Computed values

Task: estimate the r2SCAN+rVV10 result for the etch step (*O)SiF3 + SF4(g) → *OSF3 + SiF4(g) (SF4 breaking the last Si-O back bond; once the site has reacted with 1 HF) on α-quartz SiO₂(0001) surface with 9.7 geminal OH groups per nm² (1.44 nm² surface cell).
Answer: change in outward dipole moment per cell after the reaction step and removal of any gaseous product, relative to the surface before the step 0.23 e Å